Simulation summary

When InAgZr6 [Pm-3, #200] is calculated with r2SCAN, the DOS within ~0.2 eV of EF is 0.895 states/eV per atom.
When Pt3Au2La [Cmmm, #65] is calculated with r2SCAN+SOC, the DOS within ~0.2 eV of EF is 0.526 states/eV per atom.
We ran GFN1-xTB (tight binding) on PbSiGe6 [I-4, #82] (ε_biax = +2% in the (001) plane) and found that its DOS within ~0.2 eV of EF is 0.036 states/eV per atom, its E_strain is 5.680 meV atom⁻¹ and its average in-plane stress (σxx + σyy)/2 (tensile > 0) is 1.724 GPa.
When ordered YHfGe0.5Si0.5 [P4mm, #99] (using the Y2Ti2GeSi cell parameters) is calculated with SOGGA11, the DOS within ~0.2 eV of EF is 0.731 states/eV per atom.